B19 Mg0.5Cd0.5 was studied in revTPSS, where its crystallographic density Dx equals 5.50 g/cc and its total density of states (TDOS) at EF equals 0.29 per eV per atom. Within r2SCAN meta-GGA, orthorhombic Lu3As2Se [Immm, No. 71] is found to have a crystallographic density Dx of 9.23 g/cc, a formation energy ΔEcp relative to the most competing phases of -7 meV atom⁻¹, a cohesive energy of the solid of 5.34 eV/atom and a total density of states (TDOS) at EF of 0.24 per eV per atom. monoclinic Ni3O4 [C2/m, No. 12] was studied in r2SCAN+U, where its crystallographic density Dx equals 5.83 g/cc, its formation energy ΔEcp relative to the most competing phases equals 56 meV atom⁻¹ and its total density of states (TDOS) at EF equals 0.12 per eV per atom. Within r2SCAN meta-GGA, orthorhombic BiB3O6 (treated as non-magnetic) is found to have a crystallographic density Dx of 6.27 g/cc and a cohesive energy of the solid of 6.07 eV/atom. Experimentally, BiB3O6 (C2) has a density of 4.9 g/cm³. KP3 [P1] was studied in LAK, where its crystallographic density Dx equals 1.93 g/cc and its formation energy ΔEcp relative to the most competing phases equals 22 meV atom⁻¹. Within r2SCAN meta-GGA, orthorhombic AuY [Cmcm, No. 63] is found to have a crystallographic density Dx of 9.98 g/cc, a formation energy ΔEcp relative to the most competing phases of -92 meV atom⁻¹, a cohesive energy of the solid of 4.73 eV/atom and a total density of states (TDOS) at EF of 0.71 per eV per atom. Within r2SCAN+rVV10, tetragonal SnIn4Te4 [I-4, No. 82] is found to have a crystallographic density Dx of 5.60 g/cc, a formation energy ΔEcp relative to the most competing phases of 29 meV atom⁻¹ and a cohesive energy of the solid of 3.04 eV/atom. cubic IrNb6Li [Pm-3, No. 200] was studied in r2SCAN meta-GGA, where its crystallographic density Dx equals 9.24 g/cc, its formation energy ΔEcp relative to the most competing phases equals 156 meV atom⁻¹, its cohesive energy of the solid equals 6.00 eV/atom and its total density of states (TDOS) at EF equals 0.66 per eV per atom. orthorhombic PdSeS [P2_12_12_1, No. 19] was studied in vdW-DF3-opt2, where its crystallographic density Dx equals 5.95 g/cc and its formation energy ΔEcp relative to the most competing phases equals 35 meV atom⁻¹. Al6C5 [R-3c] was studied in HSE06 hybrid DFT, where its crystallographic density Dx equals 2.32 g/cc and its formation energy ΔEcp relative to the most competing phases equals 636 meV atom⁻¹. Within r2SCAN meta-GGA, NiPt2Se3 [P42/mbc] is found to have a crystallographic density Dx of 9.96 g/cc, a formation energy ΔEcp relative to the most competing phases of 83 meV atom⁻¹ and a cohesive energy of the solid of 4.23 eV/atom. CdI2-type RhTe2 was studied in r2SCAN meta-GGA, where its crystallographic density Dx equals 8.02 g/cc, its formation energy ΔEcp relative to the most competing phases equals 35 meV atom⁻¹, its cohesive energy of the solid equals 3.76 eV/atom and its total density of states (TDOS) at EF equals 0.54 per eV per atom. In the lab, RhTe2 (P-3m1) shows a density of 8.26 g/cm³ (X-ray density). cubic Ni3MgO4 [Pm-3m, No. 221] was studied in r2SCAN+U, where its crystallographic density Dx equals 5.99 g/cc and its formation energy ΔEcp relative to the most competing phases equals -4 meV atom⁻¹. Within r2SCAN+rVV10, rhombohedral FeRhO4H2 [R3m, No. 160] is found to have a crystallographic density Dx of 5.07 g/cc, a formation energy ΔEcp relative to the most competing phases of 71 meV atom⁻¹ and a cohesive energy of the solid of 4.55 eV/atom. InGeTe2 [P4/mmm] was studied in r2SCAN meta-GGA, where its crystallographic density Dx equals 6.45 g/cc, its formation energy ΔEcp relative to the most competing phases equals 138 meV atom⁻¹, its cohesive energy of the solid equals 2.87 eV/atom and its total density of states (TDOS) at EF equals 0.45 per eV per atom. Within r2SCAN+D4, monoclinic V2HgO6 [C2/m, No. 12] is found to have a crystallographic density Dx of 5.47 g/cc and a formation energy ΔEcp relative to the most competing phases of 21 meV atom⁻¹. tetragonal TiGeVO6 [P-42_1m, No. 113] was studied in r2SCAN+U, where its crystallographic density Dx equals 5.00 g/cc and its formation energy ΔEcp relative to the most competing phases equals 13 meV atom⁻¹. Within r2SCAN+U, monoclinic VInO4 [P2_1/m, No. 11] is found to have a crystallographic density Dx of 5.01 g/cc and a formation energy ΔEcp relative to the most competing phases of 72 meV atom⁻¹. In experiments on VInO4 (phase not stated), the density is 4.61 g/cm³ (crystalline phase). Within r2SCAN meta-GGA, α-NaSbS2 is found to have a crystallographic density Dx of 3.56 g/cc, a formation energy ΔEcp relative to the most competing phases of -55 meV atom⁻¹ and a cohesive energy of the solid of 3.19 eV/atom. Experimentally, NaSbS2 (β, NaCl type, high-temperature modification, Fm-3m) has a density of 3.6 g/cm³ (X-ray density). trigonal TiZr2Lu5N8 [P-3m1, No. 164] was studied in r2SCAN meta-GGA, where its crystallographic density Dx equals 10.05 g/cc, its formation energy ΔEcp relative to the most competing phases equals 119 meV atom⁻¹, its cohesive energy of the solid equals 6.67 eV/atom and its total density of states (TDOS) at EF equals 0.11 per eV per atom. orthorhombic MoS3 [Ama2, No. 40] was studied in r2SCAN+rVV10, where its crystallographic density Dx equals 2.86 g/cc, its formation energy ΔEcp relative to the most competing phases equals 492 meV atom⁻¹ and its cohesive energy of the solid equals 4.06 eV/atom. Within r2SCAN meta-GGA, rhombohedral Sc2CO [R-3m, No. 166] is found to have a crystallographic density Dx of 4.09 g/cc, a cohesive energy of the solid of 6.75 eV/atom and a total density of states (TDOS) at EF of 0.022 per eV per atom. cubic MgLu2O4 [Fd-3m, No. 227] was studied in r2SCAN meta-GGA, where its crystallographic density Dx equals 7.70 g/cc, its formation energy ΔEcp relative to the most competing phases equals 135 meV atom⁻¹ and its cohesive energy of the solid equals 6.58 eV/atom. ScTi2N3 [I4/mmm] was studied in r2SCAN meta-GGA, where its crystallographic density Dx equals 5.03 g/cc, its formation energy ΔEcp relative to the most competing phases equals 26 meV atom⁻¹, its cohesive energy of the solid equals 6.63 eV/atom and its total density of states (TDOS) at EF equals 0.35 per eV per atom. monoclinic Ta2ZrMnCs2O6F6 [C2/m, No. 12] was studied in r2SCAN+U+rVV10, where its crystallographic density Dx equals 5.43 g/cc and its formation energy ΔEcp relative to the most competing phases equals 79 meV atom⁻¹. orthorhombic NiLuSi [Pnma, No. 62] was studied in r2SCAN meta-GGA, where its crystallographic density Dx equals 9.11 g/cc, its formation energy ΔEcp relative to the most competing phases equals -36 meV atom⁻¹, its cohesive energy of the solid equals 5.42 eV/atom and its total density of states (TDOS) at EF equals 0.46 per eV per atom. Within r2SCAN meta-GGA, hexagonal TiMg2O3 [P6_3/mmc, No. 194] is found to have a crystallographic density Dx of 4.29 g/cc and a cohesive energy of the solid of 5.65 eV/atom. Within r2SCAN meta-GGA, tetragonal CdCu2SiSe4 [I-42m, No. 121] is found to have a crystallographic density Dx of 5.41 g/cc, a formation energy ΔEcp relative to the most competing phases of -3 meV atom⁻¹ and a cohesive energy of the solid of 3.43 eV/atom. OsIr7Al8 [Pm-3m] was studied in DFT (PBEsol), where its crystallographic density Dx equals 13.64 g/cc, its formation energy ΔEcp relative to the most competing phases equals -4 meV atom⁻¹ and its total density of states (TDOS) at EF equals 0.11 per eV per atom. monoclinic Ni3Hg2O8 [C2/m, No. 12] was studied in r2SCAN+U, where its crystallographic density Dx equals 8.10 g/cc and its formation energy ΔEcp relative to the most competing phases equals 94 meV atom⁻¹. triclinic Be5La4B11O27F [P1, No. 1] was studied in r2SCAN+rVV10, where its crystallographic density Dx equals 4.76 g/cc, its formation energy ΔEcp relative to the most competing phases equals 30 meV atom⁻¹ and its cohesive energy of the solid equals 6.90 eV/atom. rhombohedral SnTiGe2Se6 [R3, No. 146] was studied in r2SCAN+rVV10, where its crystallographic density Dx equals 5.17 g/cc, its formation energy ΔEcp relative to the most competing phases equals 35 meV atom⁻¹ and its cohesive energy of the solid equals 3.85 eV/atom.